Q: What does N12 give for the (101) surface of FeRh3Al2 (P4/mmm) (8.4 Å film)?
A: The net magnetic moment is 0.69 μB per atom.

Task: estimate the DFT (PBEsol) result for ScFeC2 (P4/nmm).
Answer: net magnetic moment 0.19 μB per atom

Task: estimate the DFT-LDA result for the (100) surface of Co7Cu (Imm2) (6.1 Å film).
Answer: net magnetic moment 1.49 μB per atom

Task: estimate the DFT (PBEsol) result for a (010) film of Mn2Ir (about 7 Å thick) (remark: not the ground state; doubtful).
Answer: net magnetic moment 1.13 μB per atom

Q: What does DFT (PBEsol) give for Fe3N2(100) (Pnma) (8.5 Å slab) (remark: doubtful)?
A: The net magnetic moment is 0.64 μB per atom.

Experiment gives AlCo2Ti (Fm-3m) a saturation moment per atom of 0.177 μB (L2_1).
Q: What does PBEsol+SOC give for Heusler AlCo2Ti?
A: The net magnetic moment is 0.24 μB per atom.

Task: estimate the DFT-LDA result for Fe3Ir(0001) (R-3m) (3.4 Å slab).
Answer: net magnetic moment 2.05 μB per atom

Q: What does hybrid DFT (HSE06) give for CrGaSe3 (P21/m)?
A: The net magnetic moment is 0.60 μB per atom.

Task: estimate the HISS result for Mn2Zn5 (C2/c) (remark: not the ground state).
Answer: net magnetic moment 1.19 μB per atom

Task: estimate the DFT-LDA result for a (001)-oriented film of Cr2O6Te (t ≈ 9 Å, outermost O atoms replaced with Se).
Answer: net magnetic moment 0.57 μB per atom

Task: estimate the WC result for a (001)-oriented film of gadolinium monophosphide (around 8 Å in thickness).
Answer: net magnetic moment 3.50 μB per atom

Q: What does DFT (r2SCAN) give for Al2Co3Ir2Pt (Pmmm)?
A: The net magnetic moment is 0.82 μB per atom.

Q: What does DFT (PBEsol) give for Cl6KRb2Ti (R-3)?
A: The net magnetic moment is 0.10 μB per atom.

Q: What does r²SCAN+rVV10 give for CoFe4Mn2(11-20) (R3m) (6.1 Å slab)?
A: The net magnetic moment is 3.03 μB per atom.

Q: What does r²SCAN+rVV10 give for MnP4Sc2Ti3Zr2 (Cmm2)?
A: The net magnetic moment is 0.14 μB per atom.

Q: What does DFT (PBEsol) give for Al5V(10-10) (P6322) (12.6 Å slab)?
A: The net magnetic moment is 0.14 μB per atom.